When the reaction SbH3(g) → SbH2* + H* (dissociative adsorption; SbH2 goes to the In atom and H to the P atom) at two bonded surface atoms (bare In and bare P) on clean InP(110) (1.47 nm² cell) is calculated with rev-vdW-DF2//r²SCAN+rVV10 (remark: not checked against measurements), the E$_{ads}$ before reaction (negative = bound) is -0.58 eV and the reaction energy relative to the separated reactants is -1.11 eV.